DFT results

CHCHCHCCHCH/Rh(100) | optB88-vdW//rev-vdW-DF2 (remark: the same calculation in rev-vdW-DF2 missed its lab check) | formation energy (against CH4(g) and H2(g)) 4.85 eV
NH2NH adsorbed on Ru(10-15) precovered with 2.2 tmm per nm², 1.35 nm² cell, tmm: trimethylenemethane | optB88-vdW//rev-vdW-DF2 (remark: the same calculation in rev-vdW-DF2 missed its lab check on clean surfaces; the layer rearranges into a lower form than its reference; the search may have missed a lower arrangement of the layer) | formation energy (against NH3(g) and H2(g)) 0.24 eV | change in adsorption energy from the clean surface (positive if weaker) 0.26 eV